{"compound": "BaSr2Sn3O9", "space_group": "P4/mmm", "system": "(001) in-plane biaxial strain of +0.8%", "method": "DFT (PBEsol)", "energy relative to the unstrained cell [meV/atom]": 1.590, "mean in-plane stress, positive in tension [GPa]": 2.574}
{"compound": "ZrTi5N6", "space_group": "C2/m", "system": "+2.4% strain along [100], no Poisson relaxation", "method": "PET-OMat-S (machine-learned potential)", "energy relative to the unstrained cell [meV/atom]": 7.524, "uniaxial stress, positive in tension [GPa]": 9.799}
{"compound": "InGaP2", "space_group": "P3m1", "system": "+1.6% biaxial strain in the (0001) plane, other dimensions held", "method": "DFT (PBEsol)", "energy relative to the unstrained cell [meV/atom]": 5.884, "mean in-plane stress, positive in tension [GPa]": 2.607}
{"compound": "ordered Sn0.5Si0.5C", "space_group": "P6_3mc", "system": "uniaxially strained by -1.5% along [0001]", "method": "DFT-LDA", "remark": "doubtful: it includes the strain energy of another functional's geometry", "energy relative to the unstrained cell [meV/atom]": -3.098}
{"compound": "ordered SrZr0.5Ti0.5O3", "space_group": "I4/m", "system": "+3% equibiaxial strain in (110), other strain components zero", "method": "DFT (PBEsol)", "energy relative to the unstrained cell [meV/atom]": 27.40, "mean in-plane stress, positive in tension [GPa]": 10.95}
{"compound": "Nb2ZrMoO8", "space_group": "Pmm2", "system": "+3% strain along [010], no Poisson relaxation", "method": "MACE-MPA-0 (machine-learned potential)", "energy relative to the unstrained cell [meV/atom]": 9.641, "uniaxial stress, positive in tension [GPa]": 8.831}
{"compound": "ordered In0.5Al0.5P0.5Sb0.5", "space_group": "Pmm2", "system": "(001) in-plane biaxial strain of +2%", "method": "revPBE+D3(BJ)", "energy relative to the unstrained cell [meV/atom]": 5.247, "mean in-plane stress, positive in tension [GPa]": 1.564}
{"compound": "PdAu", "space_group": "R-3m", "system": "+0.5% biaxial strain in the (0001) plane", "method": "EAM (force field)", "energy relative to the unstrained cell [meV/atom]": 0.531, "mean in-plane stress, positive in tension [GPa]": 1.061}
{"compound": "ordered Mg0.5Zn0.5O", "space_group": "P3m1", "system": "uniaxially strained by -0.8% along [0001]", "method": "rigid-ion Morse (force field)", "energy relative to the unstrained cell [meV/atom]": 0.153, "uniaxial stress, positive in tension [GPa]": -0.516}
{"compound": "Au3CuSn4", "space_group": "C2/m", "system": "+2% equibiaxial strain in (001), other strain components zero", "method": "SevenNet-0 (machine-learned potential)", "energy relative to the unstrained cell [meV/atom]": 7.635, "mean in-plane stress, positive in tension [GPa]": 2.562}
{"compound": "Ti3NbCo8", "space_group": "P-4m2", "system": "+2% strain along [110], no Poisson relaxation", "method": "PET-OMat-S (machine-learned potential)", "energy relative to the unstrained cell [meV/atom]": 4.293, "uniaxial stress, positive in tension [GPa]": 5.415}
{"compound": "ordered K1.5Na0.5SO4", "space_group": "P-3m1", "system": "(10-10) in-plane biaxial strain of +2.4%", "method": "DFT (PBEsol)", "energy relative to the unstrained cell [meV/atom]": 2.686, "mean in-plane stress, positive in tension [GPa]": 1.474}
{"compound": "zincblende gallium antimonide", "space_group": "F-43m", "system": "(110) in-plane biaxial strain of +0.8%", "method": "PBE+D4", "energy relative to the unstrained cell [meV/atom]": 1.986, "mean in-plane stress, positive in tension [GPa]": 0.780}
{"compound": "TlGaPAs", "space_group": "Pmm2", "system": "+2% strain along [001], no Poisson relaxation", "method": "DFT-LDA", "energy relative to the unstrained cell [meV/atom]": 2.903, "uniaxial stress, positive in tension [GPa]": 1.925}
{"compound": "ordered Cd0.25Zn0.75S", "space_group": "P3m1", "system": "(0001) in-plane biaxial strain of +1.5%", "method": "PET-OMat-S+D3(BJ) (machine-learned potential)", "energy relative to the unstrained cell [meV/atom]": 3.744, "mean in-plane stress, positive in tension [GPa]": 1.886}
{"compound": "ordered SbAsSe1.5Te1.5", "space_group": "Pm", "system": "uniaxially strained by +1.2% along [100]", "method": "PBE+D3(BJ)", "energy relative to the unstrained cell [meV/atom]": 0.385, "uniaxial stress, positive in tension [GPa]": 0.370}